Calculated properties

Y$_6$NiI$_{10}$ (space group P$\bar{1}$, triclinic) by r2SCAN+rVV10 → magnetic moment per atom 0.00 μ_B/atom
KAlH$_4$ (space group Ama2, orthorhombic) by DFT (r2SCAN) → magnetic moment per atom 0.00 μ_B/atom
Fe$_3$Co$_4$H (space group I4/mmm, tetragonal) by DFT (PBE) → magnetic moment per atom 1.81 μ_B/atom
CaCuICl$_2$ (space group P$\bar{3}$m1, trigonal) by r2SCAN+rVV10 → magnetic moment per atom 0.00 μ_B/atom
K2Ge2Se5 (space group C2/c) by r2SCAN+rVV10 → magnetic moment per atom 0.00 μ_B/atom
ZrHg (space group P4/mmm, tetragonal) by DFT (r2SCAN) (remark: the magnetic order is undecided) → magnetic moment per atom 0.00 μ_B/atom
A15 Ta$_3$Si by r2SCAN+rVV10 → magnetic moment per atom 0.00 μ_B/atom
Ni2CuBe2 (space group I4mm) by DFT (r2SCAN) → magnetic moment per atom 0.00 μ_B/atom
V2ZnB2 (space group Cmmm) by DFT (r2SCAN) (remark: the magnetic order is undecided) → magnetic moment per atom 0.00 μ_B/atom
LiBa$_4$Ta$_3$O$_{12}$ (space group R3m, rhombohedral) by DFT (r2SCAN) → magnetic moment per atom 0.00 μ_B/atom
CaMg$_2$Pd (space group Cmcm, orthorhombic) by DFT (r2SCAN) → magnetic moment per atom 0.00 μ_B/atom
Sc$_2$MgAu (space group Fm$\bar{3}$m, cubic) by DFT (PBEsol) → magnetic moment per atom 0.00 μ_B/atom
Sc2TcAg (space group Fm-3m) by DFT (r2SCAN) → magnetic moment per atom 0.00 μ_B/atom
NaSnN (space group P6$_3$mc, hexagonal) by DFT (r2SCAN) → magnetic moment per atom 0.00 μ_B/atom
Li$_3$AlICl$_5$ (space group R3, rhombohedral) by r2SCAN+rVV10 → magnetic moment per atom 0.00 μ_B/atom
Heusler Ni2ZrIn (space group Fm-3m) by DFT (r2SCAN) → magnetic moment per atom 0.00 μ_B/atom
Li2ZrTe3 (space group C2/m) by DFT (r2SCAN) → magnetic moment per atom 0.00 μ_B/atom
Nb$_3$Re (space group Immm, orthorhombic) by DFT (r2SCAN) → magnetic moment per atom 0.00 μ_B/atom
Tl2VO2F3 (space group Cm) by DFT (r2SCAN) → magnetic moment per atom 0.00 μ_B/atom
NdCo4B4 (space group P4_2/n) by r2SCAN+rVV10 (remark: 4f moments left out; the magnetic order is undecided) → magnetic moment per atom 0.00 μ_B/atom
CsZnPO$_4$ (space group Pna2$_1$, orthorhombic) by hybrid DFT (HSE06) → magnetic moment per atom 0.00 μ_B/atom
PbHfF$_6$ (space group Fm$\bar{3}$m, cubic) by DFT (r2SCAN) → magnetic moment per atom 0.00 μ_B/atom
Pt$_2$ZnAl$_2$Si (space group P$\bar{4}$m2, tetragonal) by DFT (PBE) → magnetic moment per atom 0.00 μ_B/atom
SrAgO$_2$ (space group Cmcm, orthorhombic) by r2SCAN+rVV10 → magnetic moment per atom 0.00 μ_B/atom